{"formula": "NiC₂N₂S₂", "case": "two-dimensional crystal", "xc": "LDA", "E_vac − E_F [eV]": 5.2}
{"formula": "Zn2SeTe", "case": "sheet", "xc": "PBEsol", "E_vac − E_F [eV]": 4.7}
{"formula": "Si", "case": "two-dimensional crystal", "xc": "PBE", "E_vac − E_F [eV]": 4.6}
{"formula": "ReSSe", "case": "two-dimensional crystal, on the lattice of WSSe", "xc": "r2SCAN", "remark": "doubtful", "E_vac − E_F [eV]": 3.9}
{"formula": "MoTe₂", "case": "two-dimensional crystal", "xc": "PBE", "E_vac − E_F [eV]": 4.5}
{"formula": "LaTe₃", "case": "two-dimensional crystal", "xc": "HSE06", "remark": "doubtful: this k-mesh is coarse for a metal", "E_vac − E_F [eV]": 5.8}
{"formula": "TaSnSe₄", "case": "two-dimensional crystal, -1% biaxial strain in its plane", "xc": "PBE", "E_vac − E_F [eV]": 5.2}
{"formula": "VSnSSe3", "case": "sheet", "xc": "PBE", "E_vac − E_F [eV]": 5.5}
{"formula": "HfSn2STe4Se", "case": "sheet", "xc": "revPBE", "remark": "doubtful", "E_vac − E_F [eV]": 5.0}
{"formula": "CuSnO₂", "case": "two-dimensional crystal", "xc": "LDA", "remark": "doubtful", "E_vac − E_F [eV]": 5.0}
{"formula": "HfTe2", "case": "sheet", "xc": "PBE", "E_vac − E_F [eV]": 4.7}
{"formula": "ReMoS4", "case": "sheet, -0.8% uniaxial strain in its plane, at right angles to a shortest lattice vector", "xc": "r2SCAN", "E_vac − E_F [eV]": 4.6}
{"formula": "In₂STe₂", "case": "two-dimensional crystal", "xc": "PBE", "remark": "doubtful", "E_vac − E_F [eV]": 5.7}
{"formula": "SnGaSbTe₄", "case": "two-dimensional crystal", "xc": "LDA", "remark": "doubtful", "E_vac − E_F [eV]": 4.8}
{"formula": "ZrSnTe₄", "case": "two-dimensional crystal, +1.6% uniaxial strain along a shortest lattice vector", "xc": "LDA", "E_vac − E_F [eV]": 5.4}
{"formula": "TaPtS₃Se", "case": "two-dimensional crystal, +2% biaxial strain in its plane", "xc": "PBE", "E_vac − E_F [eV]": 4.9}
{"formula": "ZnAl₂S₄", "case": "two-dimensional crystal", "xc": "HSE06", "remark": "doubtful: this k-mesh is coarse for a metal", "E_vac − E_F [eV]": 6.8}
{"formula": "NbMo2S3Se3", "case": "sheet, +0.5% biaxial strain in its plane", "xc": "PBE", "remark": "doubtful", "E_vac − E_F [eV]": 5.5}
{"formula": "HgGaSSe", "case": "sheet, +2% biaxial strain in its plane", "xc": "LDA", "remark": "doubtful", "E_vac − E_F [eV]": 6.2}
{"formula": "GaSb", "case": "two-dimensional crystal", "xc": "LDA", "E_vac − E_F [eV]": 4.6}
{"formula": "ZrHfSe₂Te₂", "case": "two-dimensional crystal, on the lattice of ZrTiSe2Te2", "xc": "PBEsol", "remark": "doubtful", "E_vac − E_F [eV]": 4.8}
{"formula": "ordered VS₀.₅Se₁.₅", "case": "two-dimensional crystal, on the lattice of W2SSe3", "xc": "PBE", "remark": "doubtful", "E_vac − E_F [eV]": 5.4}
{"formula": "SnCdTe₂", "case": "two-dimensional crystal, on the lattice of SnGeTe2", "xc": "PBE", "E_vac − E_F [eV]": 4.3}
{"formula": "NiO", "case": "two-dimensional crystal", "xc": "PBE", "E_vac − E_F [eV]": 4.8}